With DFT-r2SCAN, we obtain for ZrMo2Mn9 (Cm) a states at the Fermi level of 0.64 per eV per atom.
Calculations on tetragonal TlHg₆Na (P4/mmm, No. 123) with DFT-r2SCAN yield an interband ε2 (0.5 eV) of 91, an interband ε2 (0.75 eV) of 46, an interband ε2 (1 eV) of 30, an interband ε2 (1.25 eV) of 18, an interband ε2 (1.5 eV) of 13 and an interband ε2 (2 eV) of 13.
Calculations on the 99Ru Mössbauer spectrum of VRuAs (Pnma) with DFT-r2SCAN yield an isomer shift against Ru metal (Ru) of -0.41 mm/s, a quadrupole coupling (Ru) of -0.19 mm/s, a field gradient Vzz (Ru) of -2.44 ×10²¹ V/m² and a field gradient's asymmetry (Ru) of 0.11.
Calculations on Ta4CoAs (I422) with DFT-r2SCAN yield a states at the Fermi level of 0.31 per eV per atom.